Simulation summary

- aluminum nitride, N–Sc defect pair (N_i–Sc_Al), charge 0, spin 1/2, about Cs symmetry, nucleus: Al with 5 N at 1.88 to 2.03 Å, 2.01 Å from the atom with the most spin: PBEsol on HSE06 geometries (remark: the isotropic part lacks core polarization) ²⁷Al Fermi contact coupling A_iso -21.3 MHz, ²⁷Al anisotropic hyperfine constant b (A∥ = a + 2b) 1.09 MHz
- alpha-Al2O3 [R-3c], Cl on O's site next to Zr on Al's site, charge +1, spin 1/2, about C1 symmetry, nucleus: Al with 6 O at 1.80 to 1.99 Å, 3.18 Å from the atom with the most spin: PBEsol on HSE06 geometries (remark: the isotropic part lacks core polarization) ²⁷Al Fermi contact coupling A_iso 17.5 MHz, ²⁷Al anisotropic hyperfine constant b (A∥ = a + 2b) 0.78 MHz
- carbon [#227], Al–Al defect pair (Al_C–Al_C), charge +1, spin 1/2, about Cs symmetry, nucleus: Al with 9 C at 1.78 to 2.13 Å and 1 Al at 2.19 Å, part of the defect, 3.56 Å from the atom with the most spin: PBEsol on HSE06 geometries (remark: the isotropic part lacks core polarization) ²⁷Al Fermi contact coupling A_iso -3.99 MHz, ²⁷Al anisotropic hyperfine constant b (A∥ = a + 2b) 1.88 MHz